First-principles data

Calculations on a shorted capacitor of wurtzite AlN (0001) between Pt(111) electrodes (8 cation planes thick, fcc Pt strained to fit the film, single domain, with 1/3 F added for each outermost cation at its top interface, polarized toward the top interface) with r2SCAN+rVV10 (remark: not checked against measurements; an electrode reconstructed) yield an out-of-plane electric field in the film (negative if it opposes the polarization) of -3.4 MV/cm.
Calculations on a free-standing 0.68 nm thick (112) film of NbAs [I41md] (6 atomic layers, unlike faces with the top one Nb-terminated, with 3.2 H atoms/nm² adsorbed in an ordered layer on the top face, 300 K, current along [1-10]) with r2SCAN (remark: not checked against measurements; magnetic here, unlike the bulk, perhaps spuriously; functionals differ widely on its moments) yield a ballistic conductance per width (Fermi level shifted by -0.2 eV) of 1.57 G₀/nm, a ballistic conductance per width (Fermi level shifted by -0.1 eV) of 0.834 G₀/nm, a ballistic conductance per width (Fermi level shifted by +0.1 eV) of 1.18 G₀/nm and a ballistic conductance per width (Fermi level shifted by +0.2 eV) of 2.01 G₀/nm.
Calculations on interstitial Mn in 3C-SiC [F-43m] (charge +2, 5 unpaired electrons, no free-carrier scattering, 1e20 defects/cm³) with PBEsol (partly with r2SCAN force constants) + T-matrix and Boltzmann transport (remark: the same calculation in r2SCAN missed its lab check on dopants that give free carriers; the defect's scattering is probably a little low; leaves out scattering by the defect's spin or reorientation) yield a mean phonon-defect scattering rate from the force-constant change alone (2 THz) of 0.079 ns⁻¹, a mean phonon-defect scattering rate from the force-constant change alone (3 THz) of 0.47 ns⁻¹, a mean phonon-defect scattering rate from the force-constant change alone (4 THz) of 1.7 ns⁻¹, a mean phonon-defect scattering rate from the force-constant change alone (6 THz) of 11 ns⁻¹, a mean phonon-defect scattering rate from the force-constant change alone (8 THz) of 73 ns⁻¹ and a mean phonon-defect scattering rate from the force-constant change alone (12 THz) of 160 ns⁻¹.
With harmonic transition-state theory on rev-vdW-DF2, we obtain for the decomposition of surface-bound RuOF4 to surface-bound RuOF3 and F on Ru(0001) with 23.6 coadsorbed B atoms per nm² (simulation cell of 1.02 nm² in the surface plane) (remark: this method missed its lab check on clean surfaces' barriers; it may split as it lands; the layer has a lower arrangement that the search missed; the search may have missed a lower arrangement of the layer; may be too fast, as any rise to the separated fragments isn't counted) a log10 of the forward rate constant in s⁻¹ (200 °C) of 9.3, a log10 of the forward rate constant in s⁻¹ (300 °C) of 9.8 and a log10 of the forward rate constant in s⁻¹ (400 °C) of 10.2.
Calculations on an interstitial Be atom (Be(i)) in divanadium nitride (V2N) [P-31m, No. 162] with RPBE on r2SCAN geometries (remark: not checked against measurements) yield a solution energy (against bulk Be) of 2.52 eV.
Calculations on the band of the antisymmetric C-H stretch of CH3 bonded to O (6 modes per cell) at the reacting site after the step Hf-O-H* + Ti(OMe)4 → Hf-O-Ti(OMe)3* + MeOH (earlier: HfCl4 binds at O-H and loses Cl as HCl, then H2O replaces the grafted group's Cl with OH, releasing HCl (three times)) on (101)-oriented alpha-cristobalite SiO2 with 4.9 Q3 Si-OH surface sites per nm² (lateral cell size 1.6 nm²) with r2SCAN+rVV10 (remark: not checked against measurements; the product may have lower forms) yield an infrared intensity (per cell, field normal to the surface) of 38 km/mol.
Calculations on the etch step (*C)2(*CH)CH + HCl(g) → (*C)2CHCl + *CH2 (HCl breaking the C-C dimer bond) on diamond(100)-(2×1), with one H on each dimer atom (1.01 nm² cell) with HSE06-D3(BJ)//r2SCAN+rVV10 (remark: r2SCAN+rVV10 missed its lab check on barriers; a higher saddle may lie on the way; the saddle covers only a later part of the step; the saddle covers only part of the step) yield a reverse barrier of 0.58 eV.
With BEEF-vdW on rev-vdW-DF2 geometries, we obtain for an ordered monolayer of the carboxylic acid C5H10O2 (R-COOH → RCOO* + ½ H2, R = butyl) on adsorbate-free Ti(0001) surface (5.39 molecules per square nanometre, with 2 in the computational cell) (remark: not checked against measurements; r2SCAN+rVV10's magnetism here may be an artefact; a carboxylate has bent over, and binds through its carbon too; without spin, though the layer may be magnetic) a reaction energy per molecule (from the uncoated surface and the gas, negative if favourable) of -4.04 eV.
Calculations on Ir(CO)_ads on iridium (100) with r2SCAN+rVV10//rev-vdW-DF2 (remark: the same calculation in rev-vdW-DF2 missed its lab check) yield a formation energy (against Ir(s), CH4(g), H2O(g) and H2(g)) of 1.57 eV.
With HSE06, we obtain for substitutional O on the S site neighboring substitutional Cl on the S site (OS–ClS) in 2H-molybdenum(IV) sulfide [P6_3/mmc, No. 194] (2H polytype, at the measured lattice, charge +1, C3v symmetry, local vibrational mode: the highest of 3) a harmonic wavenumber of 542 cm-1.
Calculations on gaseous Se(NEt2)(OH) (name: (diethylamido)(hydroxo)selenium) with G0W0@ωB97X-D3(BJ)//ωB97X-D3(BJ) yield a binding energy of occupied level 1 (counted from the highest, with levels of like energy grouped) of 8.6 eV, a binding energy of occupied level 2 (counted from the highest, with levels of like energy grouped) of 9.2 eV, a binding energy of occupied level 3 (counted from the highest, with levels of like energy grouped) of 11.0 eV, a binding energy of occupied level 4 (counted from the highest, with levels of like energy grouped) of 12.4 eV, a binding energy of occupied level 5 (counted from the highest, with levels of like energy grouped) of 12.6 eV and a binding energy of occupied level 6 (counted from the highest, with levels of like energy grouped) of 13.0 eV.
With HSE06 on r2SCAN geometries, we obtain for the recoil ejection of O from the surface of bare non-crystalline InGaZnO4 (O given momentum along the outward surface normal, 1 O-Zn and 2 O-Ga bonds to the rest of the surface, Δz = 0.90 Å below the highest atom, 1.16 nm² cell, 0 K) (remark: not checked against measurements; a learned potential made the glass) a frozen-atom removal energy (to take neutral O far away with every atom frozen) of 7.12 eV.